DFT results

| Formula | Symmetry | System | Method | Remark | Result |
|---|---|---|---|---|---|
| SbScSnTe<sub>4</sub> | - | two-dimensional crystal | DFT-PBE | - | ionization potential 5.04 eV |
| Al<sub>2</sub>Ga<sub>3</sub>InP<sub>6</sub> | Cm, monoclinic | - | GFN1-xTB (tight binding) | - | bulk modulus 71 GPa |
| ordered Sc<sub>0.25</sub>Al<sub>0.75</sub>N | Cm, monoclinic | hafnium-on-scandium substitution (site 2 of 2), 1 in 4 | MACE-MPA-0 (machine-learned potential) | - | substitution energy 0.24 eV |
| beta-InSe | P6<sub>3</sub>/mmc, hexagonal | two-dimensional crystal, 1 layer | PET-OMat-S+D3(BJ) (machine-learned potential) | - | cleavage energy 0.31 J/m2 |
| WMoSTe3 | P3m1 | Ta substituting for Mo, 1 in 4 | DFT (LDA) | doubtful: it includes the strain energy of another functional's geometry | substitution energy -0.69 eV |
| ordered GaTe<sub>0.25</sub>Se<sub>0.25</sub>S<sub>0.5</sub> | P3m1, trigonal | bromine-on-tellurium substitution, 1 in 4 | r2SCAN+D4 | doubtful: it includes the strain energy of another functional's geometry | substitution energy 0.18 eV |
| zinc blende Si<sub>0.5</sub>Ge<sub>0.5</sub>(110) | F-43m, cubic | 3.9 Å film, hydrogen-capped | HSEsol | - | ionization potential 5.46 eV |
| In2TeS | Cm | - | PBE+D3(BJ) | - | highest zone-centre vibration of the computed cell 247.6 cm⁻¹ |